First-principles data

Q: What does LDA give for RbSrBiBr6 (space group P312, trigonal) (remark: without LO-TO splitting)?
A: The highest Γ-point phonon frequency is 164 cm-1.

Q: What does ωB97X give for Na2SiTeO6 (space group R3, rhombohedral)?
A: The theoretical smallest direct gap is 10.46 eV.

Q: What does RPA@r2SCAN give for Cr2Co (space group Fd-3m) (remark: doubtful: it includes the strain energy of another functional's geometry)?
A: The heat of formation is 0.40 eV atom⁻¹.

Q: What does PBEsol give for MgCd2Zn2O5 (space group Imm2)?
A: The bulk modulus B0 is 122 GPa.

Q: What does WC give for YZrIr2Ga (space group F222, orthorhombic)?
A: The DOS near EF (about ±0.4 eV) is 0.688 states/eV per atom.

Q: What does MACE-MPA-0 (machine-learned potential) give for ordered Ti0.5Zr0.5GeAs (space group P4mm, tetragonal)?
A: The bulk modulus B0 is 120 GPa.

Task: estimate the HSE06 result for Cs2NaAuO (space group P4/mmm, tetragonal).
Answer: average volume per atom 33.0 Å³ per atom

Task: estimate the SevenNet-l3i5 (machine-learned potential) result for TiTaCu (space group P4/nmm, tetragonal) (remark: without LO-TO splitting).
Answer: highest Γ-point phonon frequency 252 cm-1